Simulation summary

Crystal, Symmetry, System, Theory, Remark, Result, experiment
NbPt, Pnma, -, r2SCAN, -, Debye temperature ΘD from the average sound velocity 294.8 K, -
Al2Zr2TeSe, P4mm, +2% biaxial strain in the (110) plane, revTPSS, -, average volume per atom 21.8 A^3/atom, -
Mn3NbHg8, P3m1, at 10 GPa, r2SCAN, -, computed energy band gap 0.00 eV, -
CoPdPt6Ni6, Cm, -, MACE-MPA-0 (machine-learned potential), -, incompressibility 221 GPa, -
Cu2ZnSnSSe3, P1, "-1.5% uniaxial strain along [001], other dimensions held", PBEsol, -, computed energy band gap 0.00 eV, "Cu2ZnSn(S0.25Se0.75)4 (alloy, kesterite, I-4): optical gap = 1.1 eV (film, solar cell absorber, S/(S+Se) ratio by EDS, external quantum efficiency)"
LiAlZr2O6, Pmm2, -, r2SCAN, -, calculated density 4.043 g/cm^3; nearest-neighbor distance averaged over all atoms 1.972 angstrom; lattice parameter a 3.438 angstrom; b lattice parameter 9.269 angstrom; unit-cell parameter c 4.025 angstrom; avg. NN distance at the Zr site (4 neighbors) 2.033 angstrom, -
NaLiZnTe2, P3m1, -, TASK, -, effective mass of electrons 0.19 m0, -
ZrIr6Al, P4/mmm, -, r2SCAN, -, incompressibility 295 GPa, -
ZrMo3Se2Te6, P3m1, -, HSE06, doubtful: it includes the strain energy of another functional's geometry, formation energy -0.55 eV per atom, -
chalcopyrite CdSnAs2, I-42d, -1.5% biaxial strain in the (001) plane, mBEEF, -, average volume per atom 28.2 A^3/atom, -
BaCaCdSb2, Cmc2_1, +1% uniaxial strain along [100], HSE06, -, computed energy band gap 0.71 eV, -
cubic Na3SbSe4, I-43m, at 4.5 GPa, PBEsol, without LO-TO splitting, maximum zone-center phonon frequency (no LO-TO splitting) 261 cm-1, -
Sc2Rh4Ag2B, I4/mmm, -, PBEsol, without LO-TO splitting, maximum zone-center phonon frequency (no LO-TO splitting) 606 cm-1, -
Zr3TaSe8, P-3m1, -, HSE06, -, computed energy band gap 0.00 eV, -
Co2Al3, I4/mmm, -, HSE06, doubtful: it includes the strain energy of another functional's geometry, formation energy -0.47 eV per atom, -
CoIn8, P-62m, -, LDA, -, DOS within ~0.2 eV of EF 0.486 states/eV per atom, -
Sr2CaCoS6, P2_1/c, -, r2SCAN, -, incompressibility 56 GPa, -
BaInVF6, P3m1, spins parallel, HSE06, -, maximum site-projected spin moment 1.858 μB, -
HfTiW2C3, Cm, -, LDA, -, DOS within ~0.2 eV of EF 0.374 states/eV per atom, -
VPt2S6, P-3m1, -, rev-vdW-DF2, without LO-TO splitting, maximum zone-center phonon frequency (no LO-TO splitting) 337 cm-1, -
Cr2TaMoC4, P2/m, -, MACE-MPA-0 (machine-learned potential), -, incompressibility 284 GPa, -
Pb3CdS2Se2, R3m, -, LDA, -, hole effective mass mh* harmonically averaged over directions 0.294 m0, -
SnTeS4, P-1, "+1% biaxial strain in the (100) plane, other dimensions held", r2SCAN+D3(BJ), -, hole effective mass mh* harmonically averaged over directions 0.939 m0; strain energy 0.706 meV/atom; ⟨σ∥⟩ (tension positive) 0.475 GPa, -
ZrTi2MoN4, R3m, -, r2SCAN, -, formation energy -1.51 eV per atom, -